Computed values

Q: What does r2SCAN+rVV10 give for InSnBSe5 (C2/m)?
A: The magnetic moment is 0.00 μB/atom.

Task: estimate the OFR2 result for FeCo3 (P-6m2).
Answer: magnetic moment 1.84 μB/atom

Task: estimate the r²SCAN result for lutetium zinc oxide (Lu2ZnO4) (Pnma).
Answer: magnetic moment 0.00 μB/atom

Q: What does r²SCAN give for scandium iridium boride (ScIr3B2) (P6/mmm) (remark: the magnetic order is undecided)?
A: The magnetic moment is 0.00 μB/atom.

Task: estimate the r²SCAN result for cubic SrRuO3 (Pm-3m).
Answer: magnetic moment 0.42 μB/atom
As measured, SrRuO3 (GdFeO3-type orthorhombic perovskite, Pnma) has a saturation moment per atom of 0.32 μB (approximate).

Q: What does r²SCAN give for YZn4Ge2 (R-3m)?
A: The magnetic moment is 0.00 μB/atom.

Task: estimate the r²SCAN result for LiBe4H5(BH4)4 (P4/nmm).
Answer: magnetic moment 0.00 μB/atom

Task: estimate the r²SCAN result for barium calcium tin antimonide (BaCaSn2Sb4) (Pmc21).
Answer: magnetic moment 0.00 μB/atom

Q: What does r2SCAN+rVV10 give for PtO2(NO2)(NO3) (P42)?
A: The magnetic moment is 0.00 μB/atom.

Task: estimate the r²SCAN result for YB3C3 (Pm-3n).
Answer: magnetic moment 0.00 μB/atom

Task: estimate the r2SCAN+rVV10 result for platinum molybdenum sulfide (PtMoS4) (P312).
Answer: magnetic moment 0.00 μB/atom

Task: estimate the GGA-PBEsol result for the Zr-V-Fe compound Zr2VFe3 (P63/mmc).
Answer: magnetic moment 0.00 μB/atom